Ca3Al2O6 [I4/mmm] / HISS / conduction-band effective mass 0.62 mₑ
cubic Ba$_{2}$AuP [Fm$\bar{3}$m, no. 225] / HSE03 / conduction-band effective mass 0.16 mₑ
BaTlSb [P63mc] / vdW-DF3-opt2 / conduction-band effective mass 0.26 mₑ
tetragonal Sr$_{2}$TiO$_{3}$F$_{2}$ [P4/nmm, no. 129] / BEEF-vdW / conduction-band effective mass 0.89 mₑ